Computed values

crystal  space group  case  functional  result
MgTi2TaN5  Cm  -  r²SCAN+rVV10  volume 11 Å^3/atom
cubic Sr2Sn  Fm-3m, no. 225  compare: structure  BEEF-vdW  BEEF-vdW formation energy -0.588 eV per atom; σ(ΔEf) over the BEEF-vdW ensemble 0.150 eV per atom; σ(ΔE) relative to the lower-energy polymorph reported in its trial 37 meV per atom; fraction of the ensemble placing it below the lower-energy structure in its trial report 19 %
rhombohedral RbGdS2  R-3m, no. 166  -  r²SCAN  heat of formation -2.1 eV per atom
orthorhombic HfRe2B  Pnma, no. 62  -  r²SCAN  volume 14 Å^3/atom